crystal, space group, system, method, wavenumber of the lowest-lying optical phonon at the Brillouin zone centre (negative if imaginary) [cm^-1]
La₃Y₃InGa₂Ge₃, No. 5, (001) in-plane biaxial strain of -1.5%, DFT (r2SCAN), 68.26